First-principles data

amorphous ZrO2, reaction Zr-O + H2O → Zr-OH + H-O of one molecule with one Zr-O bond, at one 1.96 Å bond picked for a low product, with the attacked Zr bonded to 6 O, and the leaving O to 2 Zr at an angle of 146° to the bond
functional: r2SCAN+rVV10
remark: barely checked against measurements; a learned potential made the glass; other bonds change too; probably about 0.2 eV too low, to judge by coupled cluster on molecules; the search is unsure in glasses with a metal; the attacked bond doesn't fully break
transition state energy E_TS (referenced to the free gas and pristine glass): -0.28 eV
activation barrier ΔE‡ referenced to the molecule's most stable precursor state at the bond: 0.55 eV

elementary step MoH2* + * → MoH* + H* on Mo3Si(110) with Si termination
functional: optB88-vdW//rev-vdW-DF2
remark: this method puts whole depositions too far uphill
reaction energy for separately adsorbed reactants and products: 0.21 eV

two-atom system of uncharged B and Hf in free space, lowest state found, E_int/V_nn, with V_nn the nuclear repulsion energy
functional: scalar-relativistic r2SCAN
remark: not checked against measurements; lacks spin-orbit coupling, which matters here
ratio of the interatomic potential to the unscreened nuclear Coulomb repulsion at 1.3 Å: 0.00192
ratio of the interatomic potential to the unscreened nuclear Coulomb repulsion at 1.4 Å: 0.00106
ratio of the interatomic potential to the unscreened nuclear Coulomb repulsion at 1.5 Å: 0.000423
ratio of the interatomic potential to the unscreened nuclear Coulomb repulsion at 1.6 Å: -7.5e-05
ratio of the interatomic potential to the unscreened nuclear Coulomb repulsion at 1.8 Å: -0.000735

monoclinic (P21/c) HfO2 with Mo on 6.25% of the cation sites and compensating vacancies on 3.12% of the cation sites, stress-free, one quasi-random Hf29Mo2O64 cell
functional: HSE06 on r2SCAN+rVV10 geometries
remark: not checked against measurements
offset of the highest occupied level from that of the polar Pca2_1 phase, aligned at the anions: -0.02 eV
anion-aligned conduction band edge, with the polar Pca21 phase's conduction band edge as zero: -0.06 eV

alpha-Si3N4 (P31c), Ag_{i}
functional: DFT-HSE06
remark: this charge state isn't settled
nearest-neighbor Ag-N distance (charge state +1): 2.32 angstrom
nearest-neighbor Ag-N distance (charge state 0): 2.41 angstrom
nearest-neighbor Ag-Si distance (charge state -1): 2.51 angstrom
nearest-neighbor Ag-N distance (charge state -4): 2.46 angstrom

clean TiN(100), reaction C4H9S* + H2O → BuSH + OH* at a full inhibitor layer of butanethiol (bound by BuSH → C4H9S* + ½ H2; 5.6 per nm²), simulation cell cross-section 1.78 nm²
functional: r2SCAN+rVV10
remark: this method missed its lab check on layers' densities and losses
saddle-point energy relative to the isolated reactants: -0.68 eV
reaction energy to the adsorbed products, relative to the separated reactants: -0.81 eV
energy of the separated products relative to the separated reactants: 0.12 eV
energy of the separated products relative to the separated reactants, with surface annealing: -0.05 eV
by-product desorption energy: 0.93 eV

gas-phase dissociative ionization e⁻ + WO2H(OiPr) → W(O)H(OiPr)⁺ + O + 2 e⁻
functional: B2GP-PLYP-D3(BJ)//ωB97X-D3(BJ)
remark: not checked against measurements
thermochemical reaction threshold ΔE(0 K): 15.04 eV

(110)-oriented SrTiO3/LaAlO3 perovskite superlattice, 1 and 1 cation planes in turn, stress-free, space group Pmma, pseudocubic axes a ≤ b
functional: PBEsol on r2SCAN+rVV10 geometries
remark: this method missed its lab check
a-axis high-frequency permittivity ε_∞: 5.27
bb component of the electronic dielectric tensor: 5.27
ε_∞ along c: 5.36

4H-SiC (P63mc), P on Si's site next to interstitial H, on the hexagonal site of Si, net spin 1 μB at charge +1 and 0 μB at charge 0, in a metastable form at charge 0
functional: DFT-HSE06
remark: one charge is never the lowest (negative U); such barriers missed their lab check, and real ones can be far lower
ΔE_b for e⁻ capture (Marcus), initial charge state +1: 0.68 eV
classical activation energy for hole capture at charge 0, from the CC diagram: 0.41 eV
hole capture barrier from Marcus theory (initial charge state 0): 0.34 eV

gaseous MoOClI, name: chloroiodooxomolybdenum
functional: ωB97M-V//ωB97X-D3(BJ)
remark: spin-contaminated
energy change on structural relaxation of the cation after vertical ionization: -0.21 eV

In-Ga-Zn oxide (amorphous, 2:1:2 metal atomic ratio), O atom (bonded to 2 In and 2 Zn; 3.27 Å from the defect) at interstitial H (charge -1; as H on metal; nearest metals Zn at 1.6 Å, Ga at 1.8 Å, In at 3.0 Å, Zn at 3.5 Å and In at 3.5 Å)
functional: DFT-r2SCAN
remark: such values missed their lab check; a learned potential made the glass; usually not the lowest form at this charge; includes a lasting rearrangement of the glass
¹⁷O C_Q: -1.16 MHz
quadrupolar asymmetry parameter η_Q: 0.67

Al(C2H5)Cp adsorbed on Al/Co-terminated CoAl(110)
functional: r2SCAN+rVV10//rev-vdW-DF2
remark: the same calculation in rev-vdW-DF2 missed its lab check; the slab's lower magnetic state isn't used
ΔE_f (vs. Al(s), CH4(g), H2(g)): 4.73 eV

the reaction SiClCH3* → CH3* + SiCl* on Si-terminated TaSi2(10-12)
functional: RPBE//rev-vdW-DF2
remark: a lower path, on which other bonds change too, may exist
reaction barrier measured from the adsorbed reactant: 1.40 eV

a-InGaZnO4 (low density, 5.24 g/cc), O atom (bonded to 1 In, 1 Ga and 1 Zn; 2.88 Å from the defect) at an O vacancy (charge 0; the missing O was bonded to 2 Ga and 1 Zn; nearest metals Zn at 1.5 Å, Ga at 1.5 Å, Ga at 2.6 Å, In at 3.3 Å and In at 3.8 Å)
functional: DFT-r2SCAN
remark: such values missed their lab check; a learned potential made the glass; includes a lasting rearrangement of the glass
¹⁷O C_Q: 5.57 MHz
quadrupolar asymmetry parameter η_Q: 0.54

amorphous In-Ga-Zn oxide (In:Ga:Zn = 2:3:1), In atom (with a share of the trapped electrons; neighbours O at 2.16, 2.17, 2.23 and 2.27 Å; nearest metal Ga at 2.75 Å; 1.75 Å from the defect) at an O vacancy (charge 0; the missing O was bonded to 2 In, 1 Ga and 1 Zn; nearest metals Ga at 1.6 Å, In at 1.7 Å, Zn at 2.1 Å, In at 2.5 Å and In at 3.5 Å)
functional: LAK ΔSCF on r2SCAN geometries
remark: not checked against measurements; a learned potential made the glass
In 3d XPS binding energy shift vs. the mean over In atoms in the defect-free film: -0.14 eV

gas-phase negative ion formation via e⁻ + IrBr(CO) → Ir(CO)⁻ + Br
functional: B2GP-PLYP-D3(BJ)//ωB97X-D3(BJ)
remark: not checked against measurements
thermochemical reaction threshold ΔE(0 K): 1.28 eV